With r2SCAN+rVV10, we obtain for the (100) surface of TiMnSb [Pnma] (13.4 Å film) (remark: doubtful) a magnetic moment per atom of 0.81 μ_B/atom.

Calculations on the (100) facet of FeCoPd2 [#139] (5.6 Å film) with DFT (r2SCAN) yield a magnetic moment per atom of 1.51 μ_B/atom.

Calculations on the (11-20) facet of potassium hexafluoroiridate(V) [#166] (7.6 Å film) with DFT (r2SCAN) yield a magnetic moment per atom of 0.25 μ_B/atom.

Calculations on the (11-20) facet of Ir3Co [#187] (4.0 Å film) with DFT (r2SCAN) yield a magnetic moment per atom of 0.84 μ_B/atom.

Calculations on U2Pd2In [#127] with DFT (r2SCAN) yield a magnetic moment per atom of 1.04 μ_B/atom.

With DFT (r2SCAN), we obtain for a sheet of MnPtSe4 [C2/m] (2 layers) (remark: not the ground state) a magnetic moment per atom of 0.50 μ_B/atom.

Calculations on a (111) surface slab of TiRh3 (about 13 Å thick, with Co for the outermost Rh) with DFT (r2SCAN) (remark: doubtful) yield a magnetic moment per atom of 0.31 μ_B/atom.

Calculations on the (001) facet of Pt5Ni4 [#12] (7.6 Å film) with HISS yield a magnetic moment per atom of 0.73 μ_B/atom.

With DFT (PBEsol), we obtain for the (100) surface of Ni4ZnO5 [C2/m] (12.8 Å film) (remark: not the ground state; doubtful) a magnetic moment per atom of 0.12 μ_B/atom.

Calculations on Cs2RuF2Br4 [I4/mmm] with r2SCAN0 yield a magnetic moment per atom of 0.22 μ_B/atom.

Calculations on the (110) surface of Fe2CoPt3 [P2/m] (9.2 Å film) with r2SCAN+rVV10 yield a magnetic moment per atom of 1.67 μ_B/atom.

With DFT (r2SCAN), we obtain for Ba2SrMnS4O2 [#139] a magnetic moment per atom of 0.12 μ_B/atom.

With DFT (r2SCAN), we obtain for Zr2Fe8SiGe3 [#38] a magnetic moment per atom of 1.38 μ_B/atom.

With hybrid DFT (HSE06), we obtain for YTiGe [#139] a magnetic moment per atom of 0.64 μ_B/atom.

Calculations on a two-dimensional (2D) nanosheet of vanadium diselenide [#64] (1 layer) with HSE06+D3(BJ) yield a magnetic moment per atom of 0.33 μ_B/atom.

Calculations on GeTiSe3 [#148] with r2SCAN+rVV10 yield a magnetic moment per atom of 0.06 μ_B/atom.